- CuI adsorbate on Cu(111): RPBE//rev-vdW-DF2 (remark: the same calculation in rev-vdW-DF2 missed its lab check) adsorption energy (negative if bound) -1.72 eV, formation energy (against Cu(s), HI(g) and H2(g)) -0.54 eV
- W(110) (bare) vs. AlN(0001) (top Al atoms: 75% NH2, 25% NH3), initial uptake of tetrakis(dimethylamido)hafnium after the inhibitor bis(dimethylamino)dimethylsilane (100 Pa; a full layer wherever it stays), precursor at 10 Pa: transition-state theory on rev-vdW-DF2//r2SCAN+rVV10 (no better than guessing on published processes) (remark: this method missed its lab check on sticking probabilities; first steps on ideal surfaces, not a film's selectivity; this approach missed its lab check on selectivity; uptake on W(110) may be too high) log10 of the uptake rate on W(110) over that on AlN (150 °C) -10.4, log10 of the uptake rate on W(110) over that on AlN (250 °C) -8.9, log10 of the uptake rate on W(110) over that on AlN (350 °C) -7.9
- hydroxylated β-Ga2O3(010) (initially 5.8 terminal and 5.8 bridging OH/nm²) with 8.7 OH/nm² replaced by Br, 1.37 nm² cell: r2SCAN+rVV10 (remark: a rebuilt layer, which a real surface needn't reach) mean Bader charge before the modification (surface Ga bonded to 1 Br of the added atoms) 1.96 e, mean Bader charge after the modification (surface Ga bonded to 1 Br of the added atoms) 1.85 e, mean length of the intact back bonds to O before the modification (surface Ga bonded to 1 Br of the added atoms) 1.879 Å, mean length of the intact back bonds to O after the modification (surface Ga bonded to 1 Br of the added atoms) 1.893 Å
- cyclo[C(CH2CH3)(SiH)CHCHCHCH] on Si-terminated IrSi(011) (axes b < a < c): rev-vdW-DF2 (remark: this method missed its lab check) formation energy (against CH4(g), SiH4(g) and H2(g)) 4.65 eV